Calculated properties

[MACE-MPA-0 (machine-learned potential)] Co-Ir compound CoIr [P3̄m1, No. 164]: heat of formation = 0.06 eV per atom
[revTPSS] GeSi₃O₈ [P3m1, No. 156] (remark: doubtful: it includes the strain energy of another functional's geometry): heat of formation = -2.43 eV per atom
[DFT-LDA] Zr₂CN [Pmmn, No. 59]: heat of formation = -1.75 eV per atom
[GGA-PBEsol] Hf₂ZrTiO₈ (hafnium zirconium titanium oxide) [I4̄2m, No. 121]: heat of formation = -3.48 eV per atom
[WC] Mg₂CdZnO₄ (magnesium cadmium zinc oxide) [P4mm, No. 99] (remark: doubtful: it includes the strain energy of another functional's geometry): heat of formation = -2.13 eV per atom
[rev-vdW-DF2] Ge2BiSbTe5 [P3m1]: heat of formation = -0.14 eV per atom
[GGA-PBEsol] YAl₃O₆ (yttrium aluminum oxide) [R3, No. 146]: heat of formation = -3.21 eV per atom
[GGA-PBE] Pb2TiSnO6 [Pmm2]: heat of formation = -1.82 eV per atom